{"formula": "SiMe3(OEt) adsorbed on hydroxylated monoclinic HfO2(-111), with 2.3 terminal OH and 2.3 bridging OH per nm²", "case": "coverage 0.76 per nm², intact", "xc": "r2SCAN+rVV10", "shortest O_ads–Hf_surf bond distance [Å]": 2.40, "largest-magnitude change in Si-O bond length on adsorption (signed) [Å]": 0.072, "largest-magnitude change in C-O bond length on adsorption (signed) [Å]": 0.047, "largest-magnitude change in C-H bond length on adsorption (signed) [Å]": -0.013}